Crystal & Symmetry & System & Method & Mean nearest-neighbour distance [Å] & Distance from niobium to the closest atom in its first coordination shell [Å] & Longest Nb bond length in the first coordination shell [Å] \\
\hline
trigonal N$_{3}$NbTi$_{2}$ & P$\bar{3}$m1, #164 & -1.5% biaxial strain in the (0001) plane, other dimensions held & PBE & 2.115 & 2.185 & 2.185 \\